Simulation summary

When Pd$_8$CuAu in Cmmm, orthorhombic is calculated with r²SCAN, the calculated bandgap is 0.00 eV.